Simulation summary

At the LDA on r²SCAN+rVV10 geometries level, a missing O atom at the (100) 180° domain wall of ferroelectric orthorhombic Hf₀.₅Zr₀.₅O₂ (space group Pca2₁) (X_2^- mode keeps its sign across the DW, polar layers unshifted, [001] layered cation ordering, q = 0, O_3c site at (0.25, 0.75, 0.25) in the nonpolar reference cell, 1 defect/51 Å² of DW, DW motion by O shifts inside the cation tetrahedra) (remark: not checked against measurements; depends on the cell's width) shows a total barrier to moving the same area of domain wall with no defect present of 0.293 eV.

At the LDA on r²SCAN+rVV10 geometries level, H_i⁺ bonded to O at the 180° domain boundary on the (100) plane in polar Pca2₁ HfO₂ (tetragonal order retained and polar layers in registry across the DW, defect charge +1, site (0.25, 0.25, 0.25) of the nonpolar reference cell, O site coordination 4, 1 defect/51 Å² of DW, DW propagation by intra-tetrahedral O displacement) (remark: not checked against measurements; depends on the cell's width) shows a total barrier to moving the same area of domain wall with no defect present of 0.316 eV.

At the r²SCAN+rVV10 level, a (101̄0) 180° domain wall decorated with a nitrogen vacancy in wurtzite AlN (zigzag IDB* held planar during migration, +2% biaxial strain normal to the polar axis, one defect in charge state +1 per 93 Å² of boundary) (remark: not checked against measurements) shows a total barrier to moving the same area of domain wall with no defect present of 2.525 eV.

At the HSE06 on r²SCAN+rVV10 geometries level, substitutional Li on the Zn site at the 180° domain wall lying in the (101̄0) plane of wurtzite ZnO (IDB* (zigzag) domain wall, total defect charge q = -1, one per 101 Å² of wall area, no bowing or kinks during wall motion) (remark: not checked against measurements) shows a total barrier to moving the same area of domain wall with no defect present of 1.474 eV.

At the r²SCAN+rVV10 level, a vacancy of Zn at the 180° domain wall on (21-30) in wurtzite ZnO (an IDB* with a kink every 2½ cells, whose step moves those kinks, charge -2, one defect per 89 Å² of wall) (remark: not checked against measurements) shows a total barrier to moving the same area of domain wall with no defect present of 0.491 eV.

At the r²SCAN on r²SCAN+rVV10 geometries level, N in place of O at the 180° domain wall on (110) in polar orthorhombic (Pca21) Hf0.5Zr0.5O2 (with the tetragonal pattern reversed and the polar layers in register, cations ordered in planes that alternate along c, charge -1, defect at (0.25, 0.75, 0.25) of the non-polar parent's cell, 3-fold O site, one defect per 74 Å² of wall, wall moving with oxygen crossing the cation plane) (remark: not checked against measurements; depends on the cell's width) shows a total barrier to moving the same area of domain wall with no defect present of 0.262 eV.

According to r²SCAN+rVV10, lanthanum replacing hafnium paired with a vacancy of oxygen at the 180-degree domain wall on (100) in polar orthorhombic (Pca21) HfO₂ (same tetragonal distortion in both domains, no polar-layer offset, q = +1, complex at nonpolar parent coordinates (0, 0, 0) and (0.25, -0.25, 0.25), 3-coordinate O site, 51 Å² of DW per complex, DW motion without O leaving its cation tetrahedron) (remark: not checked against measurements; depends on the cell's width) has a total barrier to moving the same area of domain wall with no defect present of 0.308 eV.